Relaxed structures from a DFT study of Al on Si's site next to B on Si's site in SiC (P63mc)

They can include metastable forms and reference structures, such as a clean host or a free molecule. Learned potentials proposed many of the starting structures, and made any amorphous part.

A periodic cell (AlBC200Si198, charge -1, net moment 1 μB), relaxed in r2SCAN:
400
Lattice="15.3893 0 0 -7.6947 13.3275 0 0 0 20.1545" pbc="T T T"
Si 0.001 0.001 0.001
Si 3.077 0.001 0
Si 6.154 0.001 0.001
Si 9.233 0 0.001
Si 12.311 0 0.001
Si -1.539 2.666 0
Si 7.694 2.666 0
Si 10.772 2.666 0
Si -3.079 5.332 0
Si -0.001 5.333 -0.001
Si 3.077 5.333 -0.001
Si 6.156 5.333 -0.001
Si 9.233 5.332 0
Si -4.617 7.997 0.002
Si -1.541 7.999 0.003
Si 1.538 7.998 0.001
Si 4.617 7.998 0.001
Si 7.695 7.999 0.003
Si -6.155 10.663 0.002
Si -3.079 10.663 0.002
Si -0.003 10.662 0.003
Si 3.077 10.662 0.002
Si 6.157 10.662 0.003
C 0.001 0.001 1.89
C 3.077 0.003 1.889
C 6.154 0.001 1.89
C 9.233 0.001 1.889
C 12.311 0.001 1.889
C -1.539 2.667 1.889
C 1.537 2.67 1.885
C 4.618 2.67 1.885
C 7.694 2.667 1.889
C 10.772 2.666 1.889
C -3.079 5.332 1.889
C -0.002 5.335 1.888
C 3.077 5.335 1.887
C 6.156 5.335 1.888
C 9.233 5.332 1.889
C -4.617 7.997 1.89
C -1.541 8.001 1.894
C 1.538 7.999 1.89
C 4.617 7.999 1.89
C 7.696 8.001 1.894
C -6.154 10.664 1.89
C -3.081 10.664 1.89
C -0.004 10.663 1.893
C 3.077 10.663 1.891
C 6.159 10.663 1.893
Si 0 1.778 2.52
Si 3.077 1.782 2.514
Si 6.154 1.778 2.52
Si 9.232 1.778 2.521
Si 12.311 1.778 2.521
Si -1.539 4.444 2.521
Si 1.538 4.447 2.518
Si 4.617 4.447 2.518
Si 7.694 4.444 2.521
Si 10.772 4.443 2.521
Si -3.079 7.109 2.523
Si -0.002 7.112 2.522
Si 3.077 7.112 2.521
Si 6.157 7.112 2.522
Si 9.234 7.109 2.523
Si -4.617 9.775 2.525
Si -1.547 9.78 2.532
Si 1.536 9.776 2.524
Si 4.619 9.776 2.524
Si 7.702 9.78 2.532
Si -6.154 12.439 2.525
Si -3.08 12.439 2.525
Si -0.002 12.44 2.522
Si 3.077 12.44 2.521
Si 6.156 12.44 2.522
C 0.001 1.779 4.413
C 3.077 1.792 4.403
C 6.154 1.779 4.414
C 9.232 1.778 4.415
C 12.312 1.778 4.415
C -1.539 4.443 4.415
C 7.694 4.443 4.415
C 10.772 4.442 4.416
C 1.537 4.451 4.411
C 4.617 4.451 4.411
C -3.079 7.107 4.417
C -0.004 7.115 4.416
C 3.077 7.114 4.416
C 6.158 7.115 4.416
C 9.233 7.107 4.417
C -4.617 9.769 4.414
C -1.556 9.784 4.433
C 1.534 9.778 4.419
C 4.621 9.778 4.419
C 7.711 9.784 4.433
C -6.152 12.44 4.419
C -3.083 12.44 4.419
C -0.002 12.441 4.414
C 3.077 12.441 4.415
C 6.157 12.441 4.414
Si 0.003 -0.001 5.041
Si 3.077 0.006 5.037
Si 6.152 -0.001 5.041
Si 9.231 0 5.039
Si 12.313 0 5.039
Si -1.537 2.665 5.041
Si 1.538 2.673 5.037
Si 4.616 2.673 5.037
Si 7.692 2.665 5.041
Si 10.772 2.664 5.04
Si -3.078 5.331 5.041
Si -0.002 5.337 5.039
Si 3.077 5.336 5.039
Si 6.156 5.337 5.039
Si 9.232 5.331 5.041
Si -4.617 7.995 5.042
Si -1.544 8.004 5.042
Si 1.536 8.001 5.041
Si 4.618 8.001 5.041
Si 7.699 8.004 5.042
Si -0.011 10.666 5.047
Si 3.077 10.664 5.041
Si 6.166 10.666 5.047
Si -6.125 10.671 5.077
Si -3.11 10.671 5.077
C 3.077 0.172 6.882
C -1.539 2.663 6.929
C 1.532 2.688 6.917
C 4.622 2.688 6.917
C 7.693 2.663 6.929
C 10.772 2.662 6.928
C -0.004 5.34 6.926
C 3.077 5.338 6.926
C 6.159 5.34 6.926
C 9.232 5.327 6.929
C 12.311 5.327 6.929
C -1.546 8.004 6.928
C 1.535 8.002 6.929
C 4.619 8.002 6.929
C 7.7 8.004 6.928
C 10.772 7.983 6.929
C -0.028 10.667 6.933
C 3.077 10.664 6.929
C 6.183 10.667 6.933
C -1.538 13.323 6.919
C 1.538 13.326 6.926
C 4.616 13.326 6.926
C 7.693 13.323 6.919
C -6.046 10.692 6.974
C -3.189 10.692 6.974
Si 1.512 0.902 7.573
Si 4.643 0.902 7.573
Si 7.692 0.882 7.562
Si 10.772 0.884 7.559
Si 13.852 0.882 7.562
Si 9.232 3.55 7.56
Si 12.312 3.55 7.56
Si -0.005 3.562 7.562
Si 3.077 3.557 7.558
Si 6.16 3.562 7.562
Si -1.544 6.224 7.561
Si 1.537 6.224 7.559
Si 4.617 6.224 7.559
Si 7.699 6.224 7.561
Si 10.772 6.213 7.561
Si -3.091 8.885 7.568
Si -0.007 8.891 7.56
Si 3.077 8.888 7.559
Si 6.162 8.891 7.56
Si 9.246 8.885 7.568
Si -1.595 11.552 7.571
Si 1.526 11.55 7.56
Si 4.628 11.55 7.56
Si 7.749 11.552 7.571
B -4.617 11.168 7.684
C -4.617 11.397 9.269
C 1.458 0.927 9.42
C 4.696 0.927 9.42
C 7.712 0.885 9.455
C 10.772 0.885 9.454
C 13.832 0.885 9.455
C -0.008 3.567 9.455
C 3.077 3.551 9.451
C 6.162 3.567 9.455
C 9.235 3.552 9.454
C 12.309 3.552 9.454
C -1.539 6.216 9.455
C 1.539 6.22 9.454
C 4.616 6.22 9.454
C 7.693 6.216 9.455
C 10.772 6.213 9.455
C -3.067 8.858 9.457
C 0 8.883 9.455
C 3.077 8.884 9.454
C 6.155 8.883 9.455
C 9.222 8.858 9.457
C 1.538 11.548 9.454
C 4.616 11.548 9.454
C -1.54 11.552 9.458
C 7.694 11.552 9.458
Si -6.143 10.655 10.042
Si -3.091 10.655 10.042
Al -4.617 13.284 9.996
Si -0.001 0.011 10.069
Si 6.156 0.011 10.069
Si 1.53 2.653 10.065
Si 4.625 2.653 10.065
Si 7.694 2.663 10.074
Si 10.772 2.662 10.076
Si 13.85 2.663 10.074
Si -0.002 5.331 10.077
Si 3.077 5.324 10.074
Si 6.157 5.331 10.077
Si 9.233 5.328 10.077
Si 12.311 5.328 10.077
Si -1.537 7.988 10.078
Si 1.538 7.996 10.076
Si 4.616 7.996 10.076
Si 7.692 7.988 10.078
Si 10.772 7.991 10.078
Si -0.006 10.664 10.074
Si 3.077 10.661 10.075
Si 6.161 10.664 10.074
Si 1.542 13.326 10.077
Si 4.613 13.326 10.077
C -6.15 10.662 11.948
C -3.085 10.662 11.948
C 1.539 2.661 11.962
C 4.616 2.661 11.962
C 7.694 2.663 11.966
C 10.772 2.663 11.967
C 13.85 2.663 11.966
C -3.078 5.328 11.967
C 0 5.33 11.968
C 3.077 5.329 11.965
C 6.154 5.33 11.968
C 9.233 5.328 11.967
C -1.538 7.993 11.968
C 1.539 7.995 11.967
C 4.616 7.995 11.967
C 7.693 7.993 11.968
C 10.772 7.992 11.968
C -0.001 10.661 11.965
C 3.077 10.66 11.966
C 6.156 10.661 11.965
C -4.617 13.31 12.008
C -1.539 13.326 11.966
C 1.54 13.325 11.968
C 4.615 13.325 11.968
C 7.694 13.326 11.966
Si 0.004 1.772 12.592
Si 3.077 1.75 12.583
Si 6.151 1.772 12.592
Si 9.232 1.774 12.595
Si 12.312 1.774 12.595
Si -1.538 4.439 12.595
Si 1.54 4.433 12.592
Si 4.615 4.434 12.592
Si 7.693 4.439 12.595
Si 10.772 4.44 12.595
Si -3.078 7.107 12.595
Si 0 7.106 12.597
Si 3.077 7.105 12.594
Si 6.155 7.106 12.597
Si 9.233 7.107 12.595
Si -4.617 9.777 12.586
Si -1.547 9.776 12.585
Si 1.537 9.773 12.594
Si 4.618 9.773 12.594
Si 7.702 9.776 12.585
Si -6.142 12.442 12.59
Si -3.092 12.442 12.59
Si -0.005 12.439 12.593
Si 3.077 12.438 12.597
Si 6.16 12.44 12.593
C 0 1.775 14.492
C 3.077 1.779 14.493
C 6.155 1.775 14.492
C 9.233 1.776 14.493
C 12.311 1.776 14.493
C -1.539 4.441 14.493
C 1.538 4.441 14.491
C 4.616 4.441 14.491
C 7.694 4.441 14.493
C 10.772 4.441 14.493
C -3.078 7.106 14.493
C 0 7.107 14.494
C 3.077 7.107 14.492
C 6.155 7.107 14.494
C 9.233 7.106 14.493
C -4.617 9.773 14.489
C -1.541 9.772 14.487
C 1.538 9.772 14.492
C 4.616 9.772 14.492
C 7.696 9.772 14.487
C -6.163 12.432 14.497
C -3.071 12.432 14.497
C 0.001 12.438 14.492
C 3.077 12.438 14.494
C 6.154 12.438 14.492
Si -1.537 2.663 15.113
Si 1.541 2.662 15.112
Si 4.613 2.662 15.112
Si 7.692 2.663 15.113
Si 10.772 2.664 15.114
Si -3.078 5.33 15.114
Si 0.001 5.329 15.113
Si 3.077 5.329 15.112
Si 6.154 5.329 15.113
Si 9.232 5.33 15.114
Si -4.617 7.998 15.112
Si -1.54 7.997 15.112
Si 1.539 7.996 15.114
Si 4.616 7.996 15.114
Si 7.694 7.997 15.112
Si -6.157 10.662 15.113
Si -3.078 10.662 15.113
Si -0.002 10.661 15.111
Si 3.077 10.661 15.114
Si 6.157 10.661 15.111
Si -7.694 13.324 15.114
Si -4.617 13.324 15.105
Si -1.541 13.324 15.114
Si 1.538 13.326 15.114
Si 4.617 13.326 15.114
C 3.077 -0.001 17.003
C 6.156 0 17.006
C 9.233 -0.001 17.006
C 12.311 -0.001 17.006
C 15.388 0 17.006
C -1.54 2.665 17.005
C 1.538 2.665 17.005
C 4.617 2.665 17.005
C 7.694 2.665 17.005
C 10.772 2.665 17.005
C -3.078 5.331 17.005
C -0.001 5.331 17.005
C 3.077 5.331 17.004
C 6.155 5.331 17.005
C 9.233 5.331 17.005
C -4.617 7.996 17.004
C -1.54 7.997 17.004
C 1.538 7.997 17.005
C 4.616 7.997 17.005
C 7.694 7.997 17.004
C -3.079 10.66 17.006
C -0.001 10.661 17.004
C 3.077 10.662 17.006
C 6.156 10.661 17.004
C 9.233 10.66 17.006
Si 1.539 0.888 17.633
Si 4.615 0.888 17.633
Si 7.693 0.888 17.635
Si 10.772 0.888 17.635
Si 13.851 0.888 17.635
Si 0 3.554 17.634
Si 3.077 3.553 17.633
Si 6.155 3.554 17.634
Si 9.233 3.554 17.635
Si 12.311 3.554 17.635
Si -1.539 6.22 17.635
Si 1.538 6.219 17.634
Si 4.616 6.219 17.634
Si 7.694 6.22 17.635
Si 10.772 6.22 17.634
Si -3.079 8.885 17.635
Si -0.001 8.885 17.635
Si 3.077 8.885 17.635
Si 6.156 8.885 17.635
Si 9.233 8.885 17.635
Si 1.537 11.55 17.635
Si 4.617 11.55 17.635
Si -4.617 11.551 17.634
Si -1.541 11.55 17.635
Si 7.695 11.55 17.635
C 1.539 0.889 19.531
C 4.616 0.889 19.531
C 7.694 0.889 19.532
C 10.772 0.889 19.531
C 13.85 0.889 19.532
C -0.002 3.556 19.53
C 3.077 3.556 19.53
C 6.156 3.556 19.53
C 9.233 3.555 19.531
C 12.311 3.555 19.531
C -1.54 6.222 19.532
C 1.538 6.221 19.531
C 4.617 6.221 19.531
C 7.695 6.222 19.532
C 10.772 6.22 19.531
C -3.079 8.886 19.532
C -0.001 8.886 19.532
C 3.077 8.886 19.532
C 6.156 8.886 19.532
C 9.234 8.886 19.532
C -4.617 11.551 19.531
C -1.54 11.551 19.532
C 1.537 11.55 19.533
C 4.617 11.55 19.533
C 7.695 11.551 19.532
Si 1.538 2.667 20.152
Si 4.617 2.667 20.152

A periodic cell (AlBC200Si198, charge -2), relaxed in r2SCAN:
400
Lattice="15.3893 0 0 -7.6947 13.3275 0 0 0 20.1545" pbc="T T T"
Si 3.077 0.003 0.004
Si 6.154 0.004 0.021
Si 15.381 0 0.007
Si 1.537 2.665 0.002
Si 4.616 2.663 0.004
Si 7.7 2.652 0.013
Si 10.776 2.658 0.007
Si 13.846 2.659 0.006
Si -3.077 5.328 0.002
Si 0 5.331 0.002
Si 3.077 5.333 0.004
Si 6.156 5.328 0.004
Si 9.234 5.326 0.003
Si -4.615 7.997 0.003
Si -1.535 7.996 0.003
Si 1.54 8.003 0.008
Si 4.611 8.005 0.008
Si 7.693 7.997 0.003
Si -6.157 10.664 0.003
Si -3.072 10.666 0.007
Si 0.005 10.654 0.018
Si 6.149 10.666 0.007
Si 4.597 13.319 0.047
Si 3.073 10.689 0.051
Si 1.574 13.32 0.067
C 6.098 0.035 1.867
C 7.707 2.647 1.894
C 1.535 2.666 1.89
C 4.611 2.678 1.891
C 10.782 2.68 1.889
C 13.842 2.655 1.891
C -3.079 5.331 1.89
C -0.001 5.33 1.89
C 3.078 5.334 1.891
C 6.158 5.331 1.891
C 9.234 5.33 1.89
C -1.547 7.984 1.889
C 1.552 8 1.892
C 4.612 8.012 1.893
C 7.694 7.997 1.89
C 10.771 7.996 1.89
C -0.002 10.581 1.861
C -3.077 10.662 1.891
C 6.156 10.662 1.889
C 9.231 10.661 1.89
C 3.077 10.771 1.928
C -4.634 13.326 1.891
C 1.717 13.307 1.909
C 4.542 13.276 1.927
C 7.678 13.324 1.892
Si 9.273 1.719 2.507
Si 12.289 1.735 2.513
Si -0.008 1.772 2.516
Si 3.077 1.776 2.516
Si 6.153 1.762 2.51
Si -1.543 4.434 2.517
Si 1.538 4.444 2.517
Si 4.615 4.444 2.518
Si 7.7 4.425 2.518
Si 10.776 4.436 2.517
Si -3.077 7.104 2.517
Si 0.005 7.117 2.515
Si 3.077 7.116 2.516
Si 6.15 7.116 2.518
Si 9.232 7.106 2.518
Si -4.613 9.778 2.518
Si -1.52 9.772 2.509
Si 1.551 9.814 2.507
Si 4.585 9.82 2.514
Si 7.687 9.778 2.518
Si -6.169 12.441 2.517
Al 0.054 12.443 2.518
Si 6.11 12.442 2.515
Si -3.069 12.453 2.511
B 3.084 12.462 2.5
C 3.077 12.444 4.304
C -0.001 1.777 4.414
C 3.077 1.777 4.415
C 6.155 1.775 4.415
C 9.238 1.776 4.413
C 12.31 1.778 4.413
C -1.539 4.442 4.415
C 1.539 4.443 4.415
C 4.616 4.443 4.416
C 7.695 4.441 4.415
C 10.773 4.443 4.416
C -3.078 7.108 4.416
C 0 7.109 4.414
C 3.077 7.11 4.415
C 6.155 7.109 4.415
C 9.233 7.108 4.416
C -4.618 9.774 4.415
C -1.538 9.773 4.415
C 1.535 9.777 4.413
C 4.617 9.777 4.413
C 7.694 9.774 4.415
C -6.158 12.44 4.416
C -3.078 12.441 4.415
C 6.154 12.438 4.414
C -0.001 12.438 4.504
Si 1.538 2.664 5.033
Si 4.622 2.661 5.033
Si 7.701 2.654 5.025
Si 10.769 2.657 5.029
Si 13.842 2.66 5.03
Si -0.001 5.334 5.032
Si 3.078 5.335 5.034
Si 6.157 5.33 5.032
Si 9.234 5.328 5.033
Si 12.31 5.33 5.034
Si -4.616 7.998 5.034
Si -1.537 8.003 5.033
Si 1.539 8.011 5.029
Si 4.614 8.007 5.029
Si 7.693 7.998 5.034
Si -6.157 10.663 5.033
Si -3.072 10.665 5.029
Si 0.003 10.679 5.039
Si 3.072 10.7 4.988
Si 6.149 10.666 5.03
Si -4.613 13.325 5.032
Si -1.521 13.318 5.04
Si 1.554 13.305 5.001
Si 4.583 13.311 4.994
Si 7.686 13.324 5.031
C -0.002 0 6.925
C 3.076 0.001 6.928
C 6.147 0.005 6.941
C 9.247 0.002 6.925
C -1.54 2.666 6.925
C 1.538 2.666 6.927
C 4.615 2.666 6.928
C 7.695 2.664 6.925
C 10.774 2.666 6.928
C -3.078 5.331 6.928
C 0 5.331 6.927
C 3.077 5.332 6.927
C 6.155 5.331 6.927
C 9.233 5.331 6.927
C -4.617 7.997 6.927
C -1.539 7.995 6.928
C 1.538 7.997 6.926
C 4.616 7.998 6.925
C 7.694 7.997 6.927
C -6.156 10.662 6.927
C -3.078 10.663 6.927
C -0.001 10.653 6.942
C 3.077 10.67 6.909
C 6.155 10.662 6.926
C 4.612 13.326 6.911
Si 7.702 0.882 7.546
Si 10.773 0.884 7.55
Si 13.842 0.884 7.544
Si 3.076 8.896 7.542
Si 1.541 11.555 7.547
Si 4.61 11.554 7.543
Si 1.537 0.887 7.553
Si 4.617 0.889 7.559
Si -0.002 3.553 7.552
Si 3.078 3.554 7.554
Si 6.158 3.551 7.552
Si 9.234 3.55 7.552
Si 12.309 3.552 7.553
Si -1.539 6.221 7.554
Si 1.539 6.223 7.553
Si 4.616 6.222 7.552
Si 7.694 6.219 7.554
Si 10.772 6.219 7.554
Si -3.076 8.887 7.554
Si 0.001 8.886 7.559
Si 6.154 8.888 7.552
Si 9.233 8.886 7.554
Si -4.615 11.551 7.553
Si -1.535 11.552 7.556
Si 7.692 11.551 7.552
C 13.849 0.888 9.448
C 3.077 8.887 9.448
C 4.616 11.551 9.449
C 1.538 0.889 9.453
C 4.614 0.89 9.459
C 7.696 0.888 9.452
C 10.775 0.89 9.454
C -0.001 3.554 9.452
C 3.077 3.555 9.453
C 6.156 3.554 9.453
C 9.234 3.554 9.453
C 12.312 3.555 9.453
C -1.539 6.219 9.454
C 1.539 6.22 9.453
C 4.617 6.22 9.452
C 7.694 6.22 9.453
C 10.772 6.22 9.453
C -3.078 8.885 9.454
C 0 8.882 9.458
C 6.156 8.885 9.452
C 9.233 8.885 9.453
C -4.617 11.551 9.454
C -1.54 11.55 9.457
C 1.54 11.551 9.453
C 7.694 11.551 9.452
Si 3.077 0.001 10.076
Si 6.157 0.001 10.074
Si 9.235 0 10.072
Si 12.31 0 10.072
Si 15.387 0.001 10.072
Si 1.538 2.666 10.074
Si 4.616 2.666 10.076
Si 7.695 2.663 10.073
Si 10.773 2.664 10.074
Si 13.849 2.664 10.072
Si -3.078 5.33 10.074
Si 0 5.331 10.074
Si 3.077 5.332 10.074
Si 6.155 5.331 10.074
Si 9.233 5.33 10.074
Si -4.617 7.997 10.075
Si -1.538 7.996 10.076
Si 1.54 7.998 10.074
Si 4.615 7.999 10.072
Si 7.694 7.997 10.074
Si -6.156 10.663 10.074
Si -3.077 10.663 10.076
Si 0.001 10.663 10.074
Si 3.077 10.664 10.072
Si 6.153 10.664 10.072
C -0.001 0 11.964
C 3.077 0 11.968
C 6.156 0.001 11.967
C 9.234 0 11.966
C 12.312 0 11.965
C -1.539 2.665 11.964
C 1.539 2.666 11.966
C 4.617 2.666 11.967
C 7.695 2.665 11.966
C 10.772 2.666 11.966
C -3.078 5.331 11.966
C 0 5.331 11.966
C 3.078 5.331 11.965
C 6.156 5.331 11.966
C 9.233 5.331 11.966
C -4.617 7.997 11.966
C -1.54 7.996 11.967
C 1.54 7.997 11.966
C 4.616 7.997 11.964
C 7.694 7.997 11.966
C -6.156 10.662 11.966
C -3.078 10.662 11.967
C 0 10.662 11.966
C 3.078 10.662 11.965
C 6.155 10.662 11.964
Si -0.001 1.777 12.597
Si 3.078 1.777 12.598
Si 6.156 1.777 12.598
Si 9.233 1.776 12.598
Si 12.311 1.776 12.597
Si -1.539 4.442 12.597
Si 1.539 4.443 12.597
Si 4.617 4.443 12.597
Si 7.694 4.441 12.598
Si 10.772 4.442 12.597
Si -3.078 7.108 12.597
Si 0.001 7.109 12.597
Si 3.078 7.109 12.597
Si 6.155 7.109 12.597
Si 9.233 7.108 12.597
Si -4.617 9.774 12.598
Si -1.538 9.774 12.598
Si 1.539 9.775 12.598
Si 4.616 9.774 12.597
Si 7.694 9.774 12.597
Si -6.157 12.439 12.597
Si -3.077 12.44 12.598
Si 0.001 12.439 12.598
Si 3.077 12.439 12.597
Si 6.155 12.439 12.596
C 0 1.777 14.492
C 3.078 1.777 14.493
C 6.156 1.777 14.494
C 9.234 1.777 14.493
C 12.312 1.777 14.492
C -1.539 4.442 14.492
C 1.539 4.443 14.492
C 4.617 4.443 14.492
C 7.694 4.442 14.494
C 10.772 4.443 14.492
C -3.079 7.108 14.491
C 0.001 7.108 14.492
C 3.079 7.108 14.492
C 6.155 7.108 14.493
C 9.233 7.108 14.492
C -4.617 9.774 14.493
C -1.539 9.774 14.493
C 1.539 9.774 14.493
C 4.617 9.774 14.493
C 7.694 9.774 14.492
C -6.157 12.439 14.492
C -3.077 12.44 14.494
C 0 12.439 14.493
C 3.078 12.439 14.492
C 6.156 12.439 14.491
Si 3.077 0 15.118
Si 6.158 0 15.124
Si 9.234 -0.001 15.124
Si 12.311 -0.001 15.12
Si 15.388 0 15.12
Si 1.539 2.665 15.118
Si 4.618 2.666 15.119
Si 7.695 2.663 15.123
Si 10.772 2.665 15.119
Si 13.849 2.664 15.12
Si -3.078 5.331 15.118
Si 0 5.331 15.118
Si 3.078 5.332 15.119
Si 6.156 5.331 15.12
Si 9.233 5.33 15.119
Si -4.617 7.997 15.118
Si -1.539 7.997 15.117
Si 1.541 7.998 15.12
Si 4.616 7.998 15.121
Si 7.694 7.997 15.119
Si -6.156 10.662 15.119
Si -3.077 10.663 15.12
Si 0.001 10.663 15.122
Si 3.077 10.663 15.122
Si 6.155 10.663 15.12
C 3.076 0 17.003
C 6.158 0.001 17.009
C 9.236 -0.001 17.006
C 15.387 0 17.007
C 1.538 2.665 17.005
C 4.617 2.667 17.003
C 7.696 2.662 17.01
C 10.773 2.666 17.003
C 13.85 2.663 17.007
C -3.078 5.331 17.004
C 0 5.331 17.005
C 3.078 5.332 17.005
C 6.156 5.331 17.007
C 9.234 5.33 17.006
C -4.617 7.996 17.005
C -1.54 7.995 17.001
C 1.542 7.997 17.005
C 4.615 7.998 17.008
C 7.694 7.997 17.006
C -6.156 10.662 17.005
C -3.077 10.662 17.005
C 0.001 10.662 17.006
C 3.078 10.664 17.006
C 6.155 10.663 17.006
C 4.618 13.326 17.002
Si 1.537 0.887 17.64
Si 4.616 0.889 17.639
Si 10.776 0.887 17.645
Si 13.844 0.885 17.649
Si -0.002 3.553 17.64
Si 3.078 3.554 17.639
Si 6.158 3.551 17.643
Si 9.234 3.551 17.642
Si 12.31 3.553 17.64
Si -1.539 6.22 17.638
Si 1.539 6.222 17.64
Si 4.617 6.221 17.642
Si 7.695 6.219 17.64
Si 10.773 6.219 17.639
Si -3.077 8.886 17.64
Si 0.001 8.884 17.638
Si 6.154 8.887 17.641
Si 9.233 8.885 17.639
Si -4.616 11.551 17.64
Si -1.536 11.551 17.647
Si 4.613 11.552 17.648
Si 7.693 11.551 17.641
Si 7.702 0.882 17.659
Si 3.077 8.893 17.651
Si 1.541 11.553 17.655
C 1.535 0.888 19.532
C 4.611 0.892 19.521
C 10.782 0.892 19.52
C 13.842 0.883 19.542
C -0.002 3.553 19.532
C 3.076 3.556 19.531
C 6.158 3.552 19.535
C 9.235 3.553 19.533
C 12.313 3.555 19.53
C -1.54 6.218 19.53
C 1.54 6.22 19.532
C 4.617 6.222 19.534
C 7.695 6.219 19.532
C 10.772 6.219 19.532
C -3.078 8.884 19.531
C 0 8.876 19.518
C 3.078 8.897 19.544
C 6.156 8.886 19.532
C 9.233 8.885 19.532
C -4.617 11.551 19.532
C -1.538 11.55 19.533
C 1.54 11.551 19.536
C 4.616 11.552 19.534
C 7.694 11.55 19.532
C 7.707 0.879 19.55
